DFT results

At the rev-vdW-DF2 level, the cyclic adsorbate cyclo[C(CH3)(NCH3)N(CH3)Si] on an Ir(111) slab shows a silicon–nitrogen bond length in the adsorbate of 1.71 angstrom.